DFT results

Na2Li2ZrO4 in No. 12, neutral native Li interstitial, supercell of 27 atoms by vdW-DF-cx (remark: doubtful) => net spin magnetization integrated over the cell 0.003 μB, maximum spin magnetic moment on a single atom 0.000 μB
Nb3S in No. 5, Zr dopant on a Nb site (4-fold site), substitution level 1/24 by r²SCAN => DOS within ~0.4 eV of E_F 0.609 states/eV per atom